Simulation summary

According to RPBE, the (001) facet of monoclinic ZrO2 (film thickness 7.8 Å) has an ionization potential of 6.7 eV.

At the DFT-PBE level, the (11-20) facet of rhombohedral Mg2PBr (space group R3m, rhombohedral) (film thickness 16.9 Å) shows an ionization potential of 5.0 eV.

According to DFT-HSE06, the (100) facet of tetragonal HfSiSe (space group P4/nmm, tetragonal) (film thickness 7.1 Å) (remark: doubtful: the step to a band edge, which was taken from another method's bands, may not hold here) has an ionization potential of 5.1 eV.

At the DFT-r2SCAN level, the (111) facet of cubic Ba2Si (space group Fm-3m, cubic) (film thickness 9.3 Å) shows an ionization potential of 2.0 eV.

At the DFT-PBEsol level, a thin film exposing the (110) face of MgZnO2 (approx. thickness: 8 Å, orientation: {100} (parent cubic basis), substitution: Sn for outermost Zn) shows an ionization potential of 4.6 eV.

According to DFT-r2SCAN, the (11-20) facet of trigonal Ga2AlSbAs2 (space group P3m1, trigonal) (film thickness 8.2 Å) has an ionization potential of 5.1 eV.

According to PBEsol+D3(BJ), a sheet of Bi4O4Cl3Br (space group Amm2) (1 layer) has an ionization potential of 7.6 eV.

At the RPBE level, a thin film exposing the (110) face of MgO (approximately 10 Å thick, with Zn on the outermost Mg sites) shows an ionization potential of 5.5 eV.